## O1 Te1 Zr1 (space group P4/nmm, No. 129)
PET-OMAD-S (machine-learned potential) results
volume per atom: 19.1 Å³/atom

## TaRuNiZn (space group F-43m)
HISS results
softest optical mode frequency at q = 0 (negative if unstable): 178.0 1/cm

## Au4 P2 Sr1 (space group R3̄m, No. 166)
PET-MAD-S 1.6 (machine-learned potential) results
softest optical mode frequency at q = 0 (negative if unstable): -59.26 1/cm

## rock-salt MgSe (space group Fm-3m), +2.4% uniaxial strain along [001]
r2SCAN+D3(BJ) results
remark: without LO-TO splitting
highest optical phonon frequency at Γ: 206 1/cm

## Zr3TiO8 (space group P-43m), -0.8% biaxial strain in the (001) plane
rigid-ion Morse (force field) results
total energy per atom referenced to zero strain: 2.617 meV atom⁻¹
mean in-plane stress (negative in compression): -4.808 GPa

## Be1 Hg1 Mg1 S3 (space group Imm2, No. 44), -1.5% (001) biaxial strain
HSEsol+SOC results
calculated E_g^dir: 2.574 eV
total energy per atom referenced to zero strain: 2.286 meV atom⁻¹
mean in-plane stress (negative in compression): -1.243 GPa

## Bi1 Ga1 O2 S1 (space group P4mm, No. 99)
SevenNet-l3i5+D3(BJ) (machine-learned potential) results
softest optical mode frequency at q = 0 (negative if unstable): 108.1 1/cm

## Al6 As5 Sb1 (space group P3m1, No. 156)
DFT-PBEsol results
harmonic average of the effective mass of holes over crystal directions: 0.279 m₀
VRH shear modulus G: 35.99 GPa
isotropic Young's modulus in the Voigt–Reuss–Hill (VRH) scheme: 91.79 GPa
elastic tensor component C11: 120.8 GPa
elastic tensor component C12: 46.75 GPa

## Ge2 O6 Sc1 Ta1 (space group Amm2, No. 38)
PET-MAD-S 1.6+D3(BJ) (machine-learned potential) results
volume per atom: 13.3 Å³/atom

## Ga2 Mo1 Sc2 V1 (space group P4̄m2, No. 115)
DFT-PBEsol results
remark: doubtful: the cell is unstable against strain in DFT
elastic tensor component C11: 121.8 GPa
elastic tensor component C12: 153.7 GPa
elastic tensor component C13: 74.88 GPa
elastic tensor component C33: 208.4 GPa
elastic tensor component C44: 64.92 GPa

## F1 H4 K5 (space group C2/m, No. 12)
DFT-r2SCAN results
remark: without LO-TO splitting
highest optical phonon frequency at Γ: 767 1/cm

## Be2 Hg1 S4 Zn1 (space group Cm, No. 8), using the Be₂HgZnSe₄ cell parameters
DFT-r2SCAN results
softest optical mode frequency at q = 0 (negative if unstable): 41.79 1/cm

## ordered Mg₀.₅Hg₀.₅S (space group C2/m, No. 12), using the MgHgSe₂ cell parameters
DFT-PBEsol results
remark: doubtful
calculated electronic band gap: 1.39 eV

## Cr1 Mo3 Zr2 (space group R3̄m, No. 166)
DFT-r2SCAN results
near-Fermi-level density of states (DOS, window half-width ≈ 0.4 eV): 0.641 states/eV per atom
frequency of the highest optical mode at Γ in the computed cell: 325.9 1/cm

## Nb1 Rh3 (space group Pm3̄m, No. 221), -3% (111) biaxial strain
DFT-HSE06 results
calculated electronic band gap: 0.00 eV

## Ga3 Si1 Y4 (space group Cm, No. 8)
DFT-HSE06 results
isotropic aggregate V_P: 5.378 km/s
shear sound speed (polycrystalline): 3.289 km/s
Debye temperature (elastic): 377.8 K